Computed values

* Mg2Te3O8 in No. 15: HSE06 calculated bandgap 4.78 eV
* FeNi8 in C2/m: r2SCAN calculated bandgap 0.00 eV
* CrGa7Ag8O16 in No. 166: HSE06 calculated bandgap 2.09 eV
* perfluoromethane in No. 15: HSE06 calculated bandgap 12.15 eV